First-principles data

| Formula | Symmetry | System | Functional | Remark | Result |
|---|---|---|---|---|---|
| Ta$_{3}$Ti$_{3}$WIr$_{5}$ | Cmmm, no. 65 | (2+2) SL | PBEsol | - | volume per atom 15 Å^3/atom |
| CdTiAl$_{2}$ | P4/mmm, no. 123 | - | MACE-MPA-0 (machine-learned potential) | - | ΔE$_{f}$ -0.2 eV atom⁻¹ |
| Ba2MgCu3Sb4 | P-4m2 | - | PBEsol | - | density of states N(E) averaged over approximately E$_{F}$ ± 0.4 eV 0.195 states/eV per atom |
| Sc$_{4}$Te$_{2}$SeS | R3m, no. 160 | (2+2) SL | r2SCAN | - | volume per atom 22 Å^3/atom |
| Hf$_{2}$OsAl$_{3}$ | P6$_{3}$/mmc, no. 194 | - | r²SCAN+SOC | - | density of states N(E) averaged over approximately E$_{F}$ ± 0.4 eV 0.554 states/eV per atom |
| Ta$_{2}$WFe | P4/mmm, no. 123 | - | PBEsol | - | max. Γ phonon freq. (computed cell) 237.3 cm⁻¹; Hill-averaged Poisson ratio 0.349; longitudinal wave speed c$_{L}$ in a polycrystal 4.674 km s⁻¹; transverse sound velocity v$_{t}$ of the polycrystalline aggregate 2.248 km s⁻¹; θ$_{D}$ from elastic constants 303.1 K |
| LiCo2Si | Fm-3m | - | HSE06 | - | theoretical band gap 0.0 eV |
| HgGeS | Pmmn, no. 59 | - | r2SCAN | doubtful: it relaxed to a cell whose proportions differ from the given one's by over 8% | harmonic average of the effective mass of holes over crystal directions 0.308 mₑ |